We ran WC on tetragonal Au2PtMg3 [P4/mmm, tetragonal] and found that its mean density of states in a window of roughly ±0.2 eV centred on EF is 0.313 states/eV per atom.